With ωB97X-D3(BJ), we obtain for the gas-phase ligand exchange Co(acac)2 + AlH(CH3)2 → CoH(acac) + Al(acac)(CH3)2 (acac: acetylacetonate) a transition-state entropy at 298 K and 1 bar (relative to the separated reactants, quartet path, step 2 of 2) of -184.5 J/(mol K) and a zero-point contribution to the transition-state enthalpy (relative to the separated reactants, quartet path, step 2 of 2) of 8.4 kJ/mol.
Calculations on the gas-phase silylation Pt(acac)2 + SiHCl3 = Pt(SiCl3)(acac) + Hacac (Hacac: acetylacetone (enol), acac: acetylacetonate) with ωB97X-D3(BJ) yield a singlet TS entropy with respect to the isolated reactants (step 1 of 2, 298 K, 1 bar) of -159.9 J/(mol K) and a ΔZPVE (TS minus isolated reactants, singlet PES, step 1 of 2) of -4.0 kJ mol⁻¹.
Calculations on the gas-phase ligand exchange Ir(acac)(cod) + AlCl3 → Ir(cod)Cl + Al(acac)Cl2 (acac: acetylacetonate, cod: 1,5-cyclooctadiene) with ωB97X-D3(BJ) yield a singlet TS entropy with respect to the isolated reactants (step 2 of 2, 298 K, 1 bar) of -192.8 J/(mol K) and a ΔZPVE (TS minus isolated reactants, singlet PES, step 2 of 2) of 3.6 kJ mol⁻¹.